DFT results

compound  space group  functional  result
cubic ZrOS  -  HSE06  computed minimum vertical gap between the valence and conduction bands 4.24 eV; computed band gap with SOC 3.47 eV
Ag2ScInS4 (001)  Imma  r2SCAN  surface energy σ 0.4 J/m²